Simulation summary

1. sinoite (disilicon dinitride oxide), at 16 gigapascals: LDA minimum optical phonon frequency ω<sub>min</sub> at the Γ point (imaginary modes negative) 215.4 cm^-1
2. Ni2PAs [Amm2]: PET-OMat-S (machine-learned potential) minimum optical phonon frequency ω<sub>min</sub> at the Γ point (imaginary modes negative) -44.34 cm^-1
3. rhombohedral Cu<sub>3</sub>Zn<sub>2</sub> [R-3m, no. 166]: PBEsol minimum optical phonon frequency ω<sub>min</sub> at the Γ point (imaginary modes negative) 59.13 cm^-1
4. ZrS2, sheet, -1.5% uniaxial strain along a shortest lattice vector: WC minimum optical phonon frequency ω<sub>min</sub> at the Γ point (imaginary modes negative) 156.4 cm^-1
5. tetragonal barium hydride iodide [P4/nmm, no. 129], shear strain of +3.38% between the [100] and [001] directions: LDA minimum optical phonon frequency ω<sub>min</sub> at the Γ point (imaginary modes negative) 64.39 cm^-1, direction-averaged optical dielectric constant 5.022, long-wavelength index of refraction (isotropic average) 2.241
6. rhombohedral CdZrBi<sub>2</sub> [R-3m, no. 166]: PET-OMat-S (machine-learned potential) minimum optical phonon frequency ω<sub>min</sub> at the Γ point (imaginary modes negative) 12.50 cm^-1
7. orthorhombic ordered Si<sub>0.5</sub>Ge<sub>0.5</sub> [Ama2, no. 40], uniaxially strained by -1.6% along [100]: PBEsol minimum optical phonon frequency ω<sub>min</sub> at the Γ point (imaginary modes negative) 62.59 cm^-1
8. orthorhombic ordered Ba<sub>0.5</sub>Sr<sub>0.5</sub>TiO<sub>3</sub> [Amm2, no. 38], (001)-plane biaxial strain: -2.4%: rigid-ion Morse (force field) (remark: doubtful) minimum optical phonon frequency ω<sub>min</sub> at the Γ point (imaginary modes negative) 118.2 cm^-1